Calculated properties

Task: estimate the r2SCAN+rVV10 with HSE06 band edges result for Ni3Se2(10-11) on GaAs(110) (remark: this method failed a lab check: a barrier's change between two metals on one substrate).
Answer: n-type Schottky barrier 0.469 eV and p-type Schottky barrier 0.837 eV

Task: estimate the r2SCAN+rVV10 with HSE06 band edges result for Al(100) on ZnAl2Se4(001), coincidence cell 2 (remark: this method failed a lab check: a barrier's change between two metals on one substrate).
Answer: n-type Schottky barrier 1.48 eV and p-type Schottky barrier 1.75 eV

Task: estimate the r2SCAN+rVV10 with HSE06 band edges result for P-6m2 TaN(11-20) on R-3m Ba3P2O8(0001) (remark: this method failed a lab check: a barrier's change between two metals on one substrate).
Answer: n-type Schottky barrier 1.77 eV and p-type Schottky barrier 5.29 eV

Task: estimate the r2SCAN with HSE06 band edges result for CdTe(110) contacted by PtGe2 (remark: this method failed a lab check: a barrier's change between two contacts on one III–V crystal; this method failed a lab check: a barrier's change between two nitrides or other such compounds on Si or Ge).
Answer: n-type Schottky barrier 0.296 eV and p-type Schottky barrier 0.947 eV

Task: estimate the r2SCAN+rVV10 with HSE06 band edges result for Cmcm HfGe2(010) on Pca21 CoAsS(010) (remark: this method failed a lab check: a barrier's change between two metals on one substrate).
Answer: n-type Schottky barrier 0.645 eV and p-type Schottky barrier 1.14 eV

Task: estimate the r2SCAN+rVV10 with HSE06 band edges result for Ni(001) in contact with SnO2(110) (rutile type).
Answer: n-type Schottky barrier -0.0196 eV

Task: estimate the r2SCAN+rVV10 with HSE06 band edges result for P63/mmc Ti3SiC2(0001) on Imma MgB7(001) (remark: this method failed a lab check: a barrier's change between two metals on one substrate).
Answer: n-type Schottky barrier 0.786 eV and p-type Schottky barrier 1.37 eV

Q: What does r2SCAN+rVV10 with HSE06 band edges give for In(110) on AlGaN2(100) [wurtzite (11-20)] (remark: this method failed a lab check: a barrier's change between two metals on one substrate)?
A: The n-type Schottky barrier is 1.76 eV and the p-type Schottky barrier is 2.63 eV.

Task: estimate the r2SCAN+rVV10 with HSE06 band edges result for Ta(110) on Li-ended LiAlO2(101) (γ-LiAlO2 structure).
Answer: n-type Schottky barrier 1.59 eV

Q: What does r2SCAN with hybrid band edges give for a-B0.7Ba0.3O1.35 on GaN (remark: a learned potential made the glass; this method failed a lab check: barrier for electrons)?
A: The ΔEc (B0.7Ba0.3O1.35 relative to GaN) is 2.88 eV.

Q: What does r2SCAN+rVV10 with HSE06 band edges give for Co2Al9(001) on Cu2CdSnTe4(001) (remark: this method failed a lab check: a barrier's change between two metals on one substrate)?
A: The n-type Schottky barrier is 0.385 eV and the p-type Schottky barrier is 0.128 eV.

Task: estimate the r2SCAN+rVV10 with HSE06 band edges result for Co2B(110) on KI(100) (remark: this method failed a lab check: a barrier's change between two metals on one substrate).
Answer: n-type Schottky barrier 1.37 eV and p-type Schottky barrier 3.34 eV

Task: estimate the r2SCAN+rVV10 with HSE06 band edges result for Ta2B(001) on Ba3TiS5(001) (remark: this method failed a lab check: a barrier's change between two metals on one substrate).
Answer: n-type Schottky barrier 0.262 eV and p-type Schottky barrier 1.94 eV

Task: estimate the r2SCAN+rVV10 with HSE06 band edges result for TiAl(001) on GaP(100), coincidence cell 2 (remark: this method failed a lab check: a barrier's change between two metals on one substrate).
Answer: n-type Schottky barrier 1.67 eV and p-type Schottky barrier 0.538 eV

Task: estimate the r2SCAN+rVV10 with HSE06 band edges result for BaNb4O6(001) on GaAs(110) (remark: this method failed a lab check: a barrier's change between two metals on one substrate).
Answer: n-type Schottky barrier 0.952 eV and p-type Schottky barrier 0.354 eV

Task: estimate the r2SCAN+rVV10 with HSE06 band edges result for Bi(0001) on Li2SiO3(100) (lithium metasilicate structure).
Answer: n-type Schottky barrier 4.07 eV

Task: estimate the r2SCAN+rVV10 with HSE06 band edges result for NbPd3(112) on BaMg2Sb2(0001) (remark: this method failed a lab check: a barrier's change between two metals on one substrate).
Answer: n-type Schottky barrier 0.208 eV and p-type Schottky barrier 0.958 eV

Task: estimate the r2SCAN+rVV10 with HSE06 band edges result for Cmcm ZrTe5(021) on F-43m BAs(110) (remark: this method failed a lab check: a barrier's change between two metals on one substrate).
Answer: n-type Schottky barrier 1.22 eV and p-type Schottky barrier 0.538 eV

Q: What does r2SCAN+rVV10 with HSE06 band edges give for I4/mmm TiAl3(001) on C2/c SrGa4O7(110), fit 2 (remark: this method failed a lab check: a barrier's change between two metals on one substrate)?
A: The n-type Schottky barrier is 0.232 eV and the p-type Schottky barrier is 4.14 eV.

Q: What does r2SCAN+rVV10 with HSE06 band edges give for Hf(10-11) on CuBSe2(110) (remark: this method failed a lab check: a barrier's change between two metals on one substrate)?
A: The n-type Schottky barrier is 1.19 eV and the p-type Schottky barrier is 1.15 eV.

Q: What does r2SCAN+rVV10 with HSE06 band edges give for Ag(111) on CaMgC2O6(21-34) (remark: this method failed a lab check: a barrier's change between two metals on one substrate)?
A: The n-type Schottky barrier is 2.92 eV and the p-type Schottky barrier is 4.27 eV.

Q: What does r2SCAN+rVV10 with HSE06 band edges give for NbIr(110) on Bi2S3(100) (remark: this method failed a lab check: a barrier's change between two metals on one substrate)?
A: The n-type Schottky barrier is 0.0533 eV and the p-type Schottky barrier is 1.57 eV.

Q: What does r2SCAN+rVV10 with HSE06 band edges give for Fe3C(110) on SiC(100) [F-43m] (remark: this method failed a lab check: a barrier's change between two metals on one substrate)?
A: The n-type Schottky barrier is 0.408 eV and the p-type Schottky barrier is 1.82 eV.

Q: What does r2SCAN+rVV10 with HSE06 band edges give for Zn(0001) in contact with SiO2(110) (rutile structure)?
A: The n-type Schottky barrier is 2.26 eV.